Computed values

layered hexagonal ZnS alloyed with Mg (16.7% of the cation sublattice), flat layers imposed, fully relaxed Zn₄₀Mg₈S₄₈ supercell, one special quasi-random structure by PBEsol (remark: not checked against measurements) → energy relative to the wurtzite phase 286.6 meV per formula unit
layered hexagonal (held flat) AlN with Si on 2.08% of the cation sites and C on 2.08% of the anion sites, stress-free, one quasi-random Al47SiCN47 cell by PBEsol (remark: not checked against measurements) → energy relative to the wurtzite phase 197.2 meV per formula unit
zinc blende AlN with In on 4.17% of the cation sites and Lu on 4.17% of the cation sites, stress-free, one quasi-random Al44In2Lu2N48 cell by PBEsol (remark: not checked against measurements) → energy relative to the wurtzite phase 46.1 meV per formula unit
layered hexagonal (held flat) ZnO with Hf on 2.08% of the cation sites and compensating vacancies on 2.08% of the cation sites, stress-free, one quasi-random Zn46HfO48 cell by LDA (remark: not checked against measurements) → energy relative to the wurtzite phase 91.0 meV per formula unit
zinc blende Al0.67Sc0.33N with Si on 4.17% of the cation sites and C on 4.17% of the anion sites, stress-free, one quasi-random Al30Sc16Si2C2N46 cell by r2SCAN+rVV10 (remark: not checked against measurements) → energy relative to the wurtzite phase 102.9 meV per formula unit
zinc blende GaN co-doped with 8.33% Li and 16.7% Ti on the cation sites, fully relaxed Ga₃₆Ti₈Li₄N₄₈ supercell, one special quasi-random structure by HSE06 on r2SCAN+rVV10 geometries (remark: not checked against measurements) → energy relative to the wurtzite phase 67.0 meV per formula unit
ZB ZnO:Na (Na on 8.33% of cation sites, compensating V_O on 4.17% of O sites), fully relaxed Zn₄₄Na₄O₄₆ supercell, one special quasi-random structure by r2SCAN+rVV10 (remark: not checked against measurements) → energy relative to the wurtzite phase 19.0 meV per formula unit
layered hexagonal phase of AlN containing beryllium at 8.33% and hafnium at 8.33% of the cation sites, constrained to stay flat, fully relaxed Al₄₀Be₄Hf₄N₄₈ supercell, one special quasi-random structure by LDA (remark: not checked against measurements) → energy relative to the wurtzite phase 140.3 meV per formula unit
zinc blende GaN co-doped with 6.25% Mg and 2.08% W on the cation sites, fully relaxed Ga₄₄Mg₃WN₄₈ supercell, one special quasi-random structure by r2SCAN (remark: not checked against measurements) → energy relative to the wurtzite phase 8.7 meV per formula unit
layered hexagonal phase of Al₀.₇₅Sc₀.₂₅N containing calcium at 8.33% and zirconium at 8.33% of the cation sites, constrained to stay flat, fully relaxed Al₂₈Sc₁₂Zr₄Ca₄N₄₈ supercell, one special quasi-random structure by HSE06 on r2SCAN+rVV10 geometries (remark: not checked against measurements) → energy relative to the wurtzite phase 78.2 meV per formula unit
rock salt ZnO with Y on 12.5% of the cation sites and compensating vacancies on 6.25% of the cation sites, stress-free, one quasi-random Zn39Y6O48 cell by HSE06 on r2SCAN+rVV10 geometries (remark: the same calculation in r2SCAN+rVV10 missed its lab check) → energy relative to the wurtzite phase 124.9 meV per formula unit
layered hexagonal (held flat) GaN with Li on 8.33% of the cation sites and Zr on 16.7% of the cation sites, stress-free, one quasi-random Ga36Zr8Li4N48 cell by PBEsol (remark: not checked against measurements) → energy relative to the wurtzite phase 240.5 meV per formula unit